4H-CSi, gallium–oxygen defect pair (Ga$_{Si}$–O$_{C}$), lowest-energy configuration for each charge state | HSE (remark: it may have changed its form; not checked against measurements) | Fermi level above E$_V$ at which the stable charge state changes between 0 and -1, with -2% biaxial strain in the (001) plane 2.907 eV